Simulation summary

When CoIrNi$_2$Si$_8$ (R$\bar{3}$m) is calculated with DFT-PBEsol (remark: doubtful: the cell and its end members may not have kept one structure), the energy of mixing from CoNiSi4 and IrNiSi4 in the R-3m structure is 8.333 meV/atom.